| crystal | system | theory | remark | result |
|---|---|---|---|---|
| free-standing HfO$_2$ slab (parent phase: non-polar orthorhombic Pbcn, orientation: (011), cation layers: 8) | hkl relative to a 4.9 Å × 5.7 Å × 5.2 Å cell, unpassivated | r2SCAN+rVV10 | not checked against measurements; the k-mesh can miss a band edge | electron affinity (from the bulk band edge, mean of both faces) 2.64 eV |
| freestanding (101)-oriented Hf$_{0.5}$Zr$_{0.5}$O$_2$ thin film 8 cation layers thick, cut from the ferroelectric orthorhombic Pca2_1 phase | polar axis along c, alternating Hf/Zr layers, 1 F⁻ added to the positive face and 1 F substituted for O on the negative face per 1×2 cell (74 Å²) | r2SCAN+rVV10 | not checked against measurements; the k-mesh can miss a band edge | electron affinity (from the bulk band edge, polarization's positive face) 2.60 eV; electron affinity (from the bulk band edge, polarization's negative face) 3.15 eV |
| free-standing ZrO$_2$ slab (parent phase: monoclinic P21/c, orientation: (100), cation layers: 6) | after adsorption of 1 HCl per 28 Å² on each of the two surfaces | HSE06 on r2SCAN+rVV10 geometries | not checked against measurements; sensitive to the arrangement of H; the k-mesh can miss a band edge | electron affinity (from the bulk band edge, mean of both faces) 4.25 eV |